Simulation summary

| crystal | symmetry | case | theory | result |
|---|---|---|---|---|
| cubic scandium sesquioxide | Ia3̄ | (111) facet | r2SCAN+rVV10 | ionisation energy 6.40 eV |
| alpha-moly disilicide | I4/mmm | (001) facet | r²SCAN | surface energy per unit area 2.46 J m-2 |